Crystal & System & Theory & Bond length O-H [Å] & Bond length O-Si [Å] & Hydrogen-bond length from H to its acceptor (accepted from O) [Å] & Hydrogen-bond length from H to its acceptor (donated to O) [Å] \\
\hline
α-quartz SiO2(10-10) with 7.6 vicinal silanols per nm² & surface O atom (bonded to H and Si; accepting an H bond from O, donating an H bond to O; level with the surface's top heavy atom; one of 5 alike) & r²SCAN+rVV10 & 0.98 & 1.61 & 2.21 & 1.74 \\